[DFT-PBEsol] GeSi8C3 in Pmm2, neutral Si monovacancy (V_Si) (site 1 of 5), 24-atom host supercell: density of electronic states g(E) within roughly 0.4 eV on either side of the Fermi level = 0.242 states/eV per atom